Compound, Space group, Case, Functional, Remark, Density of states within about 0.4 eV of the Fermi level [states/eV per atom]
Zr2RuC, P63/mmc, "Ru_i^0 defect, 32 atoms per supercell", LDA, -, 0.652
BaPtSi3, I4mm, "Vac_Pt^0 defect, 25 atoms per supercell", optB88-vdW, -, 0.322
Ti4Mn2BeOs, P4/mmm, -, LDA, doubtful, 0.829
Ta2NbGe6, C222, "vanadium on the Ta site, 1 out of 8", LDA, -, 0.369
VMo3N4, P-3m1, "Va_Mo^0 defect (site 1 of 2), 32 atoms per supercell", PBE, -, 0.452
CoNiSi4, R-3m, -, LDA, -, 0.180
PtAuSn4, R-3m, "Bi_Sn defect (10-fold site), 1 out of 16", PBE, -, 0.487
TiNb2TaC4, P2/m, "Ta_Nb^0 defect (site 2 of 2), 32 atoms per supercell", r2SCAN, -, 0.320
HfTaSi, Amm2, "Y_Hf defect (next to 6 Si and 4 Ta), 25% Y substitution", WC, "doubtful: the average over energy may be far from the value at the Fermi level itself, and can even change the other way", 0.649
C15 ZrMo2, Fd-3m, "Mo_Zr^0 defect, 24 atoms per supercell", LDA, -, 0.706
Ga4P3N, P-43m, "Cu_i^0 defect, 32 atoms per supercell", revPBE, -, 0.077
Ta2WC3, P21/m, "neutral W-on-Ta antisite (site 2 of 2), 24-atom cell", PBEsol, -, 0.396
titanium disulfide, P-3m1, "As_S defect, 1 out of 18", LDA, -, 0.302
CoNi3Al4, Im-3m, "B_Al defect, 1 out of 16", r2SCAN, -, 0.546
GaAlNP, Pmm2, -, r2SCAN, -, 0.030
Ca2Cu3O5, Immm, -, PBEsol, doubtful, 0.412